DFT results

We ran ωB97M-V//ωB97X-D3(BJ) on the gas-phase dissociative ionization e⁻ + tBuCl → CH3CClCH3⁺ + CH3 + 2 e⁻ (parent molecule: tert-butyl chloride) and found that its thermochemical onset at 0 K is 10.80 eV.